r²SCAN predicts that M'-YTaO4 has a Raman shift of the strongest line of 815 cm⁻¹, a % of total integrated Raman intensity in the dominant peak of 28, a Raman scattering efficiency of the most intense mode of 200 ×10⁻⁹ per cm per sr, a total Raman efficiency S_tot of 730 ×10⁻⁹ per cm per sr and an average electronic dielectric constant of 4.30. r²SCAN predicts that Zn2WMoN4 (P-6m2) (remark: without LO-TO splitting) has a top zone-centre optical mode of 741 cm⁻¹. r²SCAN+rVV10 predicts that Sr2SbH (P4/nmm) has a mass-specific isochoric heat capacity at 298 K of 0.270 J/g·K. HSE06+SOC predicts that HgSnS (Cmcm) has a S_undoped(300 K) with DOS scattering of 30 μV/K, a S_undoped(600 K) with DOS scattering of 32 μV/K and a S_undoped(900 K) with DOS scattering of 23 μV/K. r²SCAN+SOC predicts that CsK2Sb (Fm-3m) has a Seebeck coefficient at zero doping and T = 900 K of -602 μV/K. r²SCAN gives PrPt3B (P4mm) an rms displacement of Pr along c at 298 K of 0.090 Å, a √⟨u_⊥c²⟩ of Pr at 298 K of 0.070 Å, an rms displacement of Pt along c at 298 K of 0.073 Å, a √⟨u_⊥c²⟩ of Pt at 298 K of 0.069 Å, an rms displacement of B along c at 298 K of 0.084 Å and a √⟨u_⊥c²⟩ of B at 298 K of 0.086 Å. r²SCAN gives SrPd2Ge2 (I4/mmm) a temperature coefficient of resistivity at 300 K of 0.34 % per K, an electrical resistivity at 77 K of 6.6 μΩ·cm, a 8 nm wire resistivity at 300 K along the best of three axes of 36 μΩ·cm, a current-weighted electron mean free path at 300 K of 4.1 nm, a Drude relaxation time at 300 K of 5.3 fs and an electronic contribution to the thermal conductivity at 300 K (Wiedemann–Franz law) of 24 W/(m·K). r²SCAN predicts that TiV3Ga2C2 (P3m1) has a λ of 0.25, a Σλ_ν/λ for the three lowest phonon branches (ν = 1–3) of 16 %, a superconducting T_c of 0.00 K, an anisotropic T_c of 0.00 K, an electronic specific heat coefficient γ including electron-phonon enhancement of 9.9 mJ/(K² mol of formula units) and a N(E_F) for both spins of 0.42 per eV per atom. r²SCAN predicts that ScNb3(PO4)6 (R3) has a static k value of 11. r²SCAN+SOC predicts that free holes in RbNaTiO3 (C2/c) has a peak thermoelectric power factor per relaxation time at 300 K of 23 ×10¹⁰ W/(m K² s), a peak thermoelectric power factor per relaxation time at 600 K of 42 ×10¹⁰ W/(m K² s) and a peak thermoelectric power factor per relaxation time at 900 K of 51 ×10¹⁰ W/(m K² s). r²SCAN+rVV10 gives Ba6ZrS8 (Fm-3m) an average Ba vibrational frequency ω_av of 89 cm⁻¹, an average Zr vibrational frequency ω_av of 148 cm⁻¹ and an average S vibrational frequency ω_av of 198 cm⁻¹. r²SCAN and r²SCAN+rVV10 gives Dy(H2PO2)3 (C2/m) (remark: has imaginary modes) a high-frequency relative permittivity of 2.58, a refractive index n of 1.61, a refractive index anisotropy (Δn) of 0.051, a below-gap reflectance of 0.054, an electronic polarisability of 16.3 Å³ per formula unit and a highest LO frequency of the IR-active modes of 2476 cm⁻¹. r²SCAN predicts that Ca2MgBiN (P4/mmm) has an rms displacement of Ca along c at 298 K of 0.098 Å, a √⟨u_⊥c²⟩ of Ca at 298 K of 0.085 Å, an rms displacement of Mg along c at 298 K of 0.078 Å, a √⟨u_⊥c²⟩ of Mg at 298 K of 0.132 Å, an rms displacement of Bi along c at 298 K of 0.076 Å and a √⟨u_⊥c²⟩ of Bi at 298 K of 0.097 Å. r²SCAN gives α-Li3AlH6 (300 K) an a-axis κ_ph within one 100 nm crystallite of 5.4 W/(m·K), a single-grain lattice thermal conductivity κ_l (b axis, 100 nm grain) of 5.4 W/(m·K) and a phonon thermal conductivity in the c direction inside one 100 nm grain of 4.8 W/(m·K). r²SCAN predicts that ZnBe3O4 (I-42m) has an average on-site IFC (Zn) of 256 N/m, an average on-site IFC (Be) of 232 N/m and an average on-site IFC (O) of 291 N/m. r²SCAN+rVV10 gives In2Te2S (Imm2) a highest lattice vibrational frequency of 359 cm⁻¹, a highest zone-centre LO frequency of 359 cm⁻¹, a mean vibrational frequency of 130 cm⁻¹, a T_D derived from the average phonon frequency of 249 K, a largest phonon DOS gap of 124 cm⁻¹ and a vibrational energy at 0 K of 24.2 meV atom⁻¹.